First-principles data

According to r2SCAN with a full core hole, an O atom (neighbours Ga at 1.85 Å (which has 4 O), Ga at 1.87 Å (4 O), Zn at 1.96 Å (4 O)) in amorphous InGaZnO4 of low density (5.53 g/cm³) (defect-free, quenched sample 4, 1 eV broadening, energy scale calibrated to ZnO's measured peak) (remark: such values missed their lab check; a learned potential made the glass) has an O K-edge absorption threshold (taken at a cross-section of 0.25 Mb) of 532.56 eV, an O K-edge XAS intensity-weighted average energy (IWAE, 528–548 eV) of 538.84 eV, a 1st peak energy in O K-XANES (of 2 peaks) of 535.9 eV and a photon energy of O K-edge absorption peak 2 of 2 of 541.0 eV.